First-principles data

We ran r²SCAN on the (131) zinc tantalate surface (space group Pbcn, No. 60) (terminated by 2 O over O, from the bulk band edges) and found that its electron affinity is 4.38 eV.
We ran r²SCAN on diffusion of interstitial Ta in monoclinic hafnia (charge state +2, unpaired electrons: 1) (remark: this method missed its lab check) and found that its migration barrier (along [1 0 1]) is 2.70 eV.
When C (space group R-3m) is calculated with r2SCAN+rVV10, the calculated layer band gap is 0.00 eV.
When Bi2GeS4 (space group R-3m) is calculated with r2SCAN+rVV10, the volume is 24.3 Å³/atom.
We ran r2SCAN+rVV10 on the (010) surface of CaBi2 (space group Cmcm) (ending in Bi over Ca) and found that its tensile surface stress averaged over directions is 0.4 N/m.
When C on O's site next to F on O's site in α-quartz SiO2 (space group P3221) is calculated with HSE06 (remark: the host may rearrange around C_O–F_O(+3); C_O–F_O(+3) may not be converged; C_O–F_O(+1) has rearranged away from the named sites), the transition level above valence band (+3/+1) is 1.05 eV and the transition level below conduction band (+3/+1) is 6.73 eV.
When the (001) AgGeSiP3 surface (space group Cm, No. 8) (terminated by P over Ge and, on the other side, terminated by Ag over P) is calculated with r²SCAN, the mean surface energy is 0.67 J/m² and the mean tensile surface stress averaged over directions is 1.7 N/m.
We ran r²SCAN on the (0001) surface of Mn3C2 (space group R-3c) (ending in C over 3 Mn) and found that its moment within spheres of topmost atoms (Mn) is 2.45 μB.